| crystal | case | functional | remark | ground-state intrinsic atomic orbital (IAO) charge on the fluorine atom [e] |
|---|---|---|---|---|
| SiO2 on (001) silicon (model 3) | added F atom (bonded to 1 Si at 1.59 Å; 1.8 Å into the amorphous SiO2 from the interface) at a regular Si-Si bond with added F (charge 0; spin moment 1 μB; 0.5 Å into the Si from the interface) in a stack | DFT-HSE06 | one small model of the interface; the passivant doesn't stay bonded at the defect; the named bond stays whole, and another breaks | -0.54 |